Computed values

La2PdCuGe2 (P-6m2), +2.4% uniaxial strain along [1-100], other dimensions held by r²SCAN+SOC -> calculated band gap 0.0 eV
Na₄BaSb₂ (R-3m), using the Na₄BaAs₂ cell parameters by B3PW91 -> calculated band gap 2.0 eV